DFT results

hafnia (HfO2) (Pca21), substitutional C on the Hf site (C_Hf) by r2SCAN with HSE06 band edges + a polaron self-interaction correction (remark: the host's gap may be too narrow; the carriers probably lie mostly on the host's atoms) → (+/0) level relative to the valence band maximum 1.05 eV, (+/0) level's depth below the conduction band minimum 5.04 eV
HZO (HfZrO4) (Pc), substitutional Mn on the Hf site (Mn_Hf), atomically ordered alloy, global-minimum geometry for each charge state q by DD-r2SCAN (remark: not checked against measurements) → (-/2-) level relative to the valence band maximum 3.07 eV, pressure coefficient of the (-1/-2) transition level relative to the valence band maximum 41 meV/GPa, linear pressure coefficient of E_CBM − ε(-1/-2) -27 meV/GPa
beta-Si3N4 (P63/m), Y on Si's site, net spin 2 μB at charge +1 and 1 μB at charge 0 by DD-r2SCAN (remark: it has rearranged away from the named sites) → (+/0) level relative to the valence band maximum 0.85 eV, (+/0) level's depth below the conduction band minimum 6.10 eV
4H-silicon carbide, substitutional N on the C site next to the C vacancy (N_C–V_C), lowest-energy structure taken separately for each charge by r2SCAN (remark: not checked against measurements) → (0/-) level relative to the valence band maximum 1.78 eV, pressure coefficient of the (0/-1) transition level relative to the valence band maximum 7 meV/GPa, linear pressure coefficient of E_CBM − ε(0/-1) -5 meV/GPa
tetragonal zirconium dioxide, substitutional Pt on the Zr site (Pt_Zr) by r2SCAN with HSE06 band edges (remark: spin-orbit coupling matters here, and is left out; less sure for a partly filled d or f shell; the host's gap may be too narrow) → (3+/+) level relative to the valence band maximum 1.48 eV, (3+/+) level's depth below the conduction band minimum 4.23 eV, (+/0) level relative to the valence band maximum 1.67 eV, (+/0) level's depth below the conduction band minimum 4.04 eV, (0/2-) level relative to the valence band maximum 3.11 eV, (0/2-) level's depth below the conduction band minimum 2.60 eV
IGZO (InGaZnO4) (P2/m), substitutional Os on the Ga site (Os_Ga), cation-ordered structure, lowest-energy configuration for each charge state by HSE06 (remark: not checked against measurements) → (3+/2+) level relative to the valence band maximum 1.06 eV, pressure coefficient of the (+3/+2) transition level relative to the valence band maximum -37 meV/GPa, linear pressure coefficient of E_CBM − ε(+3/+2) 60 meV/GPa
α-Al2O3 (R-3c), Ca on Al's site, net spin 2 μB at charge +1 and 1 μB at charge 0 by r2SCAN (remark: this method missed its lab check) → (+/0) level relative to the valence band maximum 0.08 eV, (+/0) level's depth below the conduction band minimum 7.07 eV
wurtzite gallium nitride (P63mc), Ti interstitial defect (Ti_i) by HSE06 (remark: a lower state may be missing; less sure for a partly filled d or f shell; the host's gap may be too narrow; this method missed its lab check) → (4+/3+) level relative to the valence band maximum 0.63 eV, (4+/3+) level's depth below the conduction band minimum 2.58 eV, (3+/2+) level relative to the valence band maximum 1.89 eV, (3+/2+) level's depth below the conduction band minimum 1.33 eV, (2+/+) level relative to the valence band maximum 3.17 eV, (2+/+) level's depth below the conduction band minimum 0.05 eV
α-quartz silica, substitutional P on the O site (P_O) by r2SCAN with HSE06 band edges (remark: a charge may not be stable; the host's gap may be too narrow; this method missed its lab check) → (+/0) level relative to the valence band maximum 2.11 eV, (+/0) level's depth below the conduction band minimum 5.68 eV
BN (F-43m), interstitial Ni by HSE06 (remark: a lower state may be missing; less sure for a partly filled d or f shell; the host's gap may be too narrow; this method missed its lab check) → (2+/+) level relative to the valence band maximum 1.66 eV, (2+/+) level's depth below the conduction band minimum 4.13 eV, (+/0) level relative to the valence band maximum 1.92 eV, (+/0) level's depth below the conduction band minimum 3.87 eV
In-substitutional Bi in freestanding ML InSe by r2SCAN+rVV10+SOC (remark: such values missed their lab check) → (2+/+) level relative to the valence band maximum -0.23 eV, (2+/+) level's depth below the conduction band minimum 2.28 eV, ε(+2/+1) − E_vac -6.47 eV, (+/0) level relative to the valence band maximum 0.37 eV, (+/0) level's depth below the conduction band minimum 1.68 eV, ε(+1/0) − E_vac -5.88 eV
rutile titanium dioxide (P42/mnm), Mn interstitial defect (Mn_i) by HSE06 (remark: a lower state may be missing; less sure for a partly filled d or f shell; a charge may not be stable; the host's gap is unsure; this method missed its lab check) → (3+/2+) level relative to the valence band maximum 3.03 eV, (3+/2+) level's depth below the conduction band minimum 0.38 eV, (2+/+) level relative to the valence band maximum 3.24 eV, (2+/+) level's depth below the conduction band minimum 0.16 eV
Y adatom on freestanding monolayer 1T-SnS2 by r2SCAN+rVV10+SOC (remark: such values missed their lab check) → (2+/+) level relative to the valence band maximum -0.09 eV, (2+/+) level's depth below the conduction band minimum 2.05 eV, ε(+2/+1) − E_vac -7.20 eV
nitrogen occupying one sulfur site in a single layer of 2H-MoS2 in vacuum with both in-plane lattice constants expanded by 4% by rev-vdW-DF2 (remark: such values missed their lab check) → (+/0) level relative to the valence band maximum -0.14 eV, (+/0) level's depth below the conduction band minimum 1.04 eV, ε(+1/0) − E_vac -6.08 eV, (0/-) level relative to the valence band maximum 0.67 eV, (0/-) level's depth below the conduction band minimum 0.23 eV, ε(0/-1) − E_vac -5.27 eV
zinc-blende gallium antimonide, Mg interstitial defect (Mg_i) by r2SCAN+rVV10 with HSE06 band edges + a hydrogenic model with r2SCAN's band mass (remark: an unsure finite-size correction; a lower state may be missing; spin-orbit coupling matters here, and is left out) → (2+/+) level relative to the valence band maximum 0.87 eV, (2+/+) level's depth below the conduction band minimum 0.01 eV, (+/0) level relative to the valence band maximum 0.88 eV, (+/0) level's depth below the conduction band minimum 0.00 eV
2H-tungsten diselenide (P63/mmc), substitutional Re on the W site (Re_W) by r2SCAN+rVV10 with HSE06 band edges (remark: spin-orbit coupling matters here, and is left out; less sure for a partly filled d or f shell; a charge may not be stable) → (0/-) level relative to the valence band maximum 1.41 eV, (0/-) level's depth below the conduction band minimum 0.09 eV